| compound | space group | case | functional | remark | result |
|---|---|---|---|---|---|
| Ag2TcBr6 | - | Mg substituting for Ag in a sheet, 1 in 8 | hybrid DFT (HSE06) | doubtful: the cells may differ in a second way, such as a distortion that only some of them made, so their differences needn't come from the stated change | substitutional energy -4.16 eV |
| MnFe3Co | - | (010) thin film, thickness t ≈ 8 Å (ordered-cell indices), Pd substitution at the outermost Mn sites | HISS | - | net spin moment 2.60 μB/atom |
| Cu3Sn | I4/mmm | neutral Sn-site vacancy, Sn-rich environment, 32 atoms per supercell | DFT (r2SCAN) | doubtful | defect formation enthalpy ΔHf 0.90 eV |
| Pt3Cu4 | R3 | - | DFT (LDA) | - | density of states within about 0.4 eV of the Fermi energy 0.699 states/eV per atom |
| NbVN2 | P-6m2 | Sn substituting for Nb (site 2 of 2), 1 in 12 | mBEEF | doubtful: it includes the strain energy of another functional's geometry | substitutional energy 5.72 eV |
| GdTlSe2(11-20) surface | R-3m | 6.2 Å thick film | hybrid DFT (HSE06) | - | conduction band minimum below the vacuum level 3.22 eV |
| CaPtGa2(010) surface | Cmcm | 5.0 Å thick film | DFT-PBEsol | doubtful | density of states within about 0.2 eV of the Fermi energy 0.782 states/eV per atom |
| La9ScSn2 | P4/mmm | neutral Sn-site vacancy, supercell of 24 atoms | DFT (r2SCAN) | - | density of states within about 0.4 eV of the Fermi energy 1.388 states/eV per atom |
| In2Al3P3Sb2 | R3m | - | DFT-PBEsol | - | min. optical phonon freq. at Γ (imag. as negative) 29.78 1/cm |
| La5Sb3Br | P63/mcm | neutral La vacancy (8-fold site), 36-atom cell, from the pure elements | BEEF-vdW | doubtful: it includes the strain energy of another functional's geometry | defect formation enthalpy ΔHf 1.46 eV |
| Ta3Nb5(110) surface | P4/mmm | 6.9 Å thick film | hybrid DFT (HSE06) | - | work function Φ 4.76 eV |
| Zr4AlIn | Amm2 | - | DFT-PBEsol | - | computed E_gap 0.00 eV |